First-principles data

C<sub>i</sub>–Al<sub>C</sub> in C [Fd-3m] (lowest-energy structure taken separately for each charge) was studied in DD-r2SCAN (remark: the spin is unsure), where its (−/2−) thermodynamic transition level above the valence band edge equals 4.17 eV, its shift per unit pressure of the (-1/-2) defect level measured from the valence band edge, E<sub>T</sub> − E<sub>V</sub> equals 0 meV/GPa and its pressure coefficient of the depth of the (-1/-2) charge transition level below the conduction band edge equals 5 meV/GPa.
the dissociation of adsorbed CH<sub>3</sub>NH<sub>2</sub> into adsorbed CH<sub>3</sub>NH and H on Mo/Si-terminated tetragonal MoSi<sub>2</sub>(110) was studied in harmonic transition-state theory on RPBE//rev-vdW-DF2, where its log10(k<sub>f</sub>/s⁻¹) at 200 °C equals -0.9, its log10(k<sub>f</sub>/s⁻¹) at 300 °C equals 1.5, its log10(k<sub>f</sub>/s⁻¹) at 400 °C equals 3.2, its lg(k<sub>rev</sub>/s⁻¹) at 300 °C, site-normalised, unit coverages equals 3.1 and its log10 of the probability of reaction per surface impingement from the gas at 300 °C equals -9.7.